DFT results

- Y2CrNiSi4 (Pmmn), (012) surface: r2SCAN meta-GGA workfunction 3.1 eV
- monoclinic Mg$_{3}$MnScN$_{4}$ (No. 13): r2SCAN meta-GGA magnetic moment 0.0 Bohr magnetons per atom
- orthorhombic KFeSe$_{2}$ (No. 36): r2SCAN meta-GGA V/N 36 Å³/atom
- orthorhombic Cr$_{3}$CP (No. 63): r2SCAN meta-GGA B$_{0}$ 136 GPa
- hexagonal Sc$_{3}$Zr$_{4}$S$_{7}$ (No. 174): r2SCAN+rVV10 B$_{0}$ 128 GPa
- orthorhombic BaSr$_{3}$Pt$_{5}$ (No. 38): r2SCAN meta-GGA ΔH$_{f}$ -0.9 eV atom⁻¹
- orthorhombic InMo$_{3}$N$_{5}$ (No. 25): r2SCAN meta-GGA magnetic moment 0.0 Bohr magnetons per atom
- monoclinic zirconium titanate (No. 13): r2SCAN+U mass density 5.28 g/cm³; vs experimental value: ZrTiO4 (orthorhombic, Pbcn): density = 5.15 g/cm³ (theoretical density from unit cell)
- tetragonal PtAlNbO$_{6}$ (No. 113): r2SCAN meta-GGA V/N 11 Å³/atom
- monoclinic Hf$_{2}$Se$_{5}$ (No. 12): r2SCAN+rVV10 mass density 6.98 g/cm³, formation energy with respect to competing phases 17 meV/atom, E$_{coh}$ 5.16 eV atom⁻¹
- triclinic FeSc$_{3}$O$_{6}$ (No. 2): r2SCAN+U ΔH$_{f}$ -3.4 eV atom⁻¹
- triclinic WMo$_{2}$N$_{6}$ (No. 1): r2SCAN meta-GGA ΔH$_{f}$ -0.4 eV atom⁻¹